Simulation summary

reactant adduct of the vapor-phase abstraction step SiH$_{4}$ + O → SiH$_{3}$ + OH, triplet state by PW6B95-D3(BJ)//ωB97X-D3(BJ) (remark: not checked against measurements) → enthalpy minus the summed enthalpies of the isolated reactants, all at 298 K -2.3 kJ/mol
*AlFI$_{2}$ → *AlFI + *I on the Al/Rh-terminated RhAl(110) facet by optB88-vdW//rev-vdW-DF2 (remark: the same calculation in rev-vdW-DF2 missed its lab check) → transition-state energy relative to the gas-phase reactant -2.84 eV
4H-CSi [P6$_{3}$mc], nearest-neighbor $\mathrm{B_{Si}}$–$\mathrm{H_{i}}$ pair, lowest-energy structure taken separately for each charge by HSE (remark: a charge isn't stable at this strain; not checked against measurements) → change in defect formation energy at -2% biaxial strain in the (001) plane for charge state -1, with the Fermi level at the VBM -458 meV
gaseous Rh(hfac)(cod)⁺, doublet, cation of: (1,5-cyclooctadiene)(hexafluoroacetylacetonato)rhodium by ωB97X-D3(BJ) → ZPVE 6.931 eV
oxygen vacancy in amorphous indium–gallium oxide (In:Ga atomic ratio 3:1), S7 (180-atom structural model) by HISS + transition-state theory with r²SCAN prefactors (remark: a learned potential made the glass; not checked against measurements) → lg(D / cm² s⁻¹) at 100 °C for q = +2 -24.4, lg(D / cm² s⁻¹) at 200 °C for q = +2 -19.8, lg(D / cm² s⁻¹) at 300 °C for q = +2 -16.9, lg(D / cm² s⁻¹) at 400 °C for q = +2 -14.8
gaseous GaMeI2, name: diiodo(methyl)gallium by B2GP-PLYP-D3(BJ)//ωB97X-D3(BJ) (remark: not checked against measurements; probably a little low, as the bonds to iodine come out too short) → vertical electron affinity (VEA) 0.03 eV, vertical detachment energy (VDE) of the anion 2.35 eV
bare (100)-oriented Ge surface reconstructed into a p(2×2) pattern of tilted dimers, SiHCl3 adsorbed, 1.28 nm² supercell by transition-state theory on HSE06-D3(BJ)//r²SCAN+rVV10 (remark: not checked against measurements) → Arrhenius activation energy of molecular desorption at 250 °C 0.57 eV, log10 of the rate constant for non-dissociative desorption in s⁻¹ at 150 °C 9.1, log10 of the rate constant for non-dissociative desorption in s⁻¹ at 250 °C 10.5, log10 of the rate constant for non-dissociative desorption in s⁻¹ at 350 °C 11.3, log10 of the rate constant for non-dissociative desorption in s⁻¹ at 450 °C 11.9
the gas-phase dissociative electron attachment e⁻ + SnH3(tBu) → SnH2(tBu) + H⁻ by CCSD(T)//ωB97X-D3(BJ) (remark: not checked against measurements) → 0 K thermochemical threshold energy 2.49 eV
Si [Fd-3m], cleavage through a sheet of Sb on Si sites in the (111) plane, 1.95 Sb per nm² or 1 per 4 primitive cells of the plane, neutral cell, cut between atomic planes 2.36 Å apart, with Sb in the crystal before cleaving by r²SCAN → Sb Bader charge -0.44 e, closest Sb-Si contact 2.547 Å, length increase ΔL perpendicular to the sheet 0.09 Å
Mn at the coincidence interface of Cu(111) with Ti-terminated TiN(111), one solute atom per 0.66 nm², matched at 4:3 surface cells, rotated by 30°, TiN strained by -2.4% and -2.4% by GGA-PBEsol (remark: the same calculation in r2SCAN missed its lab check; an idealized interface, with no sites tried inside the TiN; the conductor would break within itself first) → Δ(2γ_int) per solute atom in the Rice-Wang model, solute on the TiN fracture surface (negative = embrittling) 0.58 eV
unsaturated bond on a Si atom bonded to three N atoms, close to the interface of Si$_{3}$N$_{4}$ on the polar faces of GaN, 1.0 Å into the amorphous Si3N4 from interface 2, the N face, (000-1), of GaN against Si3N4, total charge +1, reaction: Si-H + H on an anion → bare Si + H2 by HSE06 + transition-state theory with a kT/h prefactor (remark: one path at one site in one model; the bonds that change differ from those named; not checked against measurements) → log₁₀ of the forward reaction rate (s⁻¹) including zero-point energy at 125 °C -9.5, log₁₀ of the forward reaction rate (s⁻¹) including zero-point energy at 400 °C -0.1, log10 k$_{r}$ (s⁻¹, ZPE-corrected, T = 125 °C) 7.8, log10 k$_{r}$ (s⁻¹, ZPE-corrected, T = 400 °C) 10.1
monoclinic (P21/c) HfO2 with Ti on 6.25% of the cation sites, clamped to the polar phase's (001) plane at -2% biaxial strain, in its own lowest orientation, one quasi-random Hf30Ti2O64 cell by r²SCAN+rVV10 → Q$_{Bader}$(Ti), mean 2.35 e, Q$_{Bader}$(Hf), mean 2.71 e, Q$_{Bader}$(O), mean -1.34 e
the gas-phase dissociative ionization e⁻ + SiF2(NMe2) → SiF2 + NMe2⁺ + 2 e⁻ by ωB97M-V//ωB97X-D3(BJ) (remark: not checked against measurements; a ground state's spin is unsure; the ion is taken intact, though it has a lower isomer) → 0 K thermochemical threshold energy 10.68 eV
one H atom captured in an O vacancy in a-InGaZnO_x (In:Ga:Zn = 2:1:2), charge -1, with H bonded to In at 1.77 Å, Zn at 1.97 Å, In at 2.36 Å, and 2.45 Å from the nearest O by r²SCAN (remark: a learned potential made the glass; this method's wavenumbers just missed their lab check) → highest H vibrational frequency in the harmonic approximation 1587 1/cm, H Bader charge -0.43 e
monoclinic HfO$_{2}$ [P2$_{1}$/c], $\mathrm{Mo_{Hf}}$, charge -3, spin 1/2, about C1 symmetry, nucleus: O with 3 Hf at 2.08 to 2.14 Å, 2.77 Å from the atom with the most spin by r²SCAN on HSE06 geometries (remark: this charge is never the stable one) → e²qQ/h for ¹⁷O 1.44 MHz, Voronoi spin population of the atom 0.028 electrons
graphite(0001), one impact of a neutral 5 eV Ar atom, incident at 60° from the normal, on a line that passes 1.62 Å from C at the top and 0.99 Å from C at the top, slab at 0 K, at the moment of the greatest force on the projectile by PBEsol on r²SCAN geometries (remark: not checked against measurements; one trajectory, not a mean) → potential energy V (zero for the slab at rest with the projectile far away) 0.89 eV